DFT results

InGaZnO4 (amorphous), O atom (bonded to 1 In and 2 Ga; 3.00 Å from the defect) at an O vacancy holding one H (charge +1; as H on metal; the missing O was bonded to 2 Ga and 1 Zn; nearest metals Ga at 1.9 Å, Zn at 2.4 Å, Ga at 2.9 Å, Ga at 3.0 Å and In at 3.5 Å) by r2SCAN (remark: such values missed their lab check; a learned potential made the glass) => oxygen-17 quadrupolar coupling C_Q 3.55 MHz, electric field gradient asymmetry parameter 0.36